Calculated properties

According to r2SCAN with HSE06 band edges, an indium-site vacancy (V_In) in Cu₂InAlSe₄ (space group I4̄2m) (in the growth limit that most favours this defect) (remark: further charges may be stable) has a defect formation energy at the valence band maximum (q = +1) of 2.57 eV, a defect formation energy at the valence band maximum (q = -1) of 2.78 eV, a defect formation energy at the valence band maximum (q = -2) of 3.18 eV and a defect formation energy at the valence band maximum (q = -3) of 4.01 eV.
According to r2SCAN+U, the Rb₂CrF₅ (1 0 0) surface (space group Pnma) (terminated by Rb (out of RbCr) over 2 F, F, Cr (out of RbCr), Rb₂F₄ and RbCr) has a site-projected magnetic moment of the outermost Cr atoms of 2.34 Bohr magnetons.
At the r2SCAN with HSE06 band edges level, a germanium-on-calcium antisite (Ge_Ca) in Ca₅Ge₃O₁₁ (space group P1̄) (2i site, fractional coordinates 0.29, 0.7, 0.0, growth regime where this defect forms most readily) (remark: further charges may be stable) shows a defect formation energy at the valence band maximum (q = +2) of -4.28 eV, a defect formation energy at the valence band maximum (q = +1) of -0.99 eV and a defect formation energy at the valence band maximum (q = 0) of 1.58 eV.
At the r2SCAN with HSE06 band edges level, magnesium at the lithium position (Mg_Li) in Li₅TaO₅ (space group C2/m) (4i Wyckoff site with reduced coordinates (0.29, 0, 0.15)) (remark: further charges may be stable) shows a PL band width W(300 K) for hole capture by the 0 state of 0.58 eV.
According to r2SCAN, the (10-10) surface of CsK2Sc(PO4)2 (space group P-3m1) (ending in K (out of KPO) over O, PO (out of KPO) and 2 O) has a surface formation energy of 0.73 J m⁻².
At the r2SCAN with HSE06 band edges level, the tungsten self-interstitial (Wᵢ) in scheelite SrWO₄ (remark: further charges may be stable) shows a donor level (+/0) above E_v of 4.12 eV and a donor ionization energy (+/0) of 1.92 eV.
According to r2SCAN+rVV10, the SrCaZnAs₂ (1 0 0) surface (space group Cmc2₁) (terminated by SrCaZnAs₂ over SrCaZnAs₂, from the bulk band edges) has an ionization potential (IP) of 3.94 eV.
According to r2SCAN, the ScNi₂P₂ (1 0 1) surface (space group I4/mmm) (terminated by P over Ni) has an electron work function of 5.09 eV.
According to r2SCAN with HSE06 band edges, Ge vacancy in CaGe4O9 (space group C2) (site 4c at 0.22 0.29 0.32) (remark: further charges may be stable) has a triple donor level (3+/2+) above E_v of 1.42 eV, a triple donor level (3+/2+) below E_c of 3.74 eV, a transition level (2+/0) above E_v of 2.21 eV, a transition level (2+/0) below E_c of 2.95 eV, an acceptor ionization energy (0/−) of 2.84 eV and an acceptor level (0/−) below E_c of 2.33 eV.
At the r2SCAN level, an isolated Se solute atom in tetragonal Pt₂Si (remark: it replaces Si) shows an enthalpy of solution at saturation of 2.22 eV and a solute-induced volume change of 8.2 Å³ per solute atom.
At the HSE06 level, the vacancy–tin complex (V_Zn–Sn_In) in InGaZnO₄ (space group P2/m) (ordered alloy structure) (remark: the host may rearrange around Sn_In–v_Zn(+1); Sn_In–v_Zn can rearrange into a lower defect; the host may rearrange around v_Zn(0)) shows a binding energy E_b for Sn_In (q = +1) + V_Zn (q = 0) -> (Sn_In–V_Zn) (q = +1) (isolated defects minus complex) of 0.08 eV.
According to r2SCAN, the (1 1 0) surface of jadeite (NaAlSi₂O₆) (space group C2/c) (terminated by O over AlO) has a calculated forbidden gap width at the crystal surface of 5.53 eV.